DFT results

[r²SCAN] GdCu₄In (space group F-43m): magnetization M = 0.0 μ_B/atom